DFT results

magnesium zinc nitride MgZn2N2 (space group Pmna, no. 53)
functional: r2SCAN
density: 5.18 g/cm³
cohesive energy: 3.13 eV/atom

calcium nickel germanide CaNiGe3 (space group I4mm, no. 107)
functional: r2SCAN+rVV10
density: 5.89 g/cm³
energy above competing phases: 7 meV/atom
cohesive energy: 4.32 eV/atom
states at Fermi level: 0.30 per eV per atom

sodium lithium zinc sulfide NaLiZnS2 (space group P3m1, no. 156)
functional: r2SCAN
density: 2.91 g/cm³
energy above competing phases: -14 meV/atom
cohesive energy: 3.26 eV/atom
experiment: NaLiZnS2 (P-3m1): density 2.885 g/cm³ (calculated from X-ray cell)

Mg-Ni-Zn compound Mg2NiZn3 (space group R-3m, no. 166)
functional: r2SCAN
density: 5.63 g/cm³
energy above competing phases: -39 meV/atom
cohesive energy: 2.33 eV/atom
states at Fermi level: 0.29 per eV per atom